DFT results

* SrCuGa [P-62m]: DFT (r2SCAN) reflectance (λ = 450 nm) 54 %, reflectance (λ = 550 nm) 56 %, reflectance (λ = 633 nm) 60 %, reflectance (λ = 650 nm) 60 %
* Co2MnGe [Fm-3m]: DFT (r2SCAN) reflectance (λ = 450 nm) 54 %, reflectance (λ = 550 nm) 44 %, reflectance (λ = 633 nm) 39 %, reflectance (λ = 650 nm) 39 %
* Mg2Au3Zn [P4/mmm]: DFT (r2SCAN) reflectance (λ = 450 nm) 85 %, reflectance (λ = 550 nm) 86 %, reflectance (λ = 633 nm) 83 %, reflectance (λ = 650 nm) 81 %
* Ca2Pd3GaGe4 [P-4m2]: DFT (r2SCAN) reflectance (λ = 450 nm) 41 %, reflectance (λ = 550 nm) 51 %, reflectance (λ = 633 nm) 60 %, reflectance (λ = 650 nm) 59 %
* TaRuOsAl [F-43m]: DFT (r2SCAN) reflectance (λ = 450 nm) 55 %, reflectance (λ = 550 nm) 52 %, reflectance (λ = 633 nm) 51 %, reflectance (λ = 650 nm) 51 %
* BaPtZn2P [I4mm]: DFT (r2SCAN) reflectance (λ = 450 nm) 45 %, reflectance (λ = 550 nm) 39 %, reflectance (λ = 633 nm) 39 %, reflectance (λ = 650 nm) 41 %
* Ti2RuIr [P4/mmm]: DFT (r2SCAN) reflectance (λ = 450 nm) 58 %, reflectance (λ = 550 nm) 53 %, reflectance (λ = 633 nm) 52 %, reflectance (λ = 650 nm) 51 %
* Ti6C2ON3 [C2/m]: DFT (r2SCAN) reflectance (λ = 450 nm) 21 %, reflectance (λ = 550 nm) 44 %, reflectance (λ = 633 nm) 64 %, reflectance (λ = 650 nm) 67 %